Q: What does r²SCAN give for a TiIrSi2(010) slab (P2_1/m) (film thickness 8.0 Å)?
A: The work function Φ is 4.87 eV.

Q: What does GGA-PBE give for a monoclinic AlNbO4(001) slab (film thickness 6.2 Å)?
A: The avg. NN distance r_NN is 1.875 Å, the geometric slab thickness excluding atomic radii is 4.625 Å and the separation of the closest pair of atoms is 1.794 Å.